hafnium oxide (space group P2₁/c, #14), baddeleyite-type, a < b < c setting, β = 100°, relaxed (pure) shear on the (110)[001] slip system by r2SCAN meta-GGA -> distance between the Hf-O neighbours that the load stretches most (at 13.1% shear strain) 2.448 Å, distance between the Hf-O neighbours that the load stretches most (at 13.6% shear strain) 2.469 Å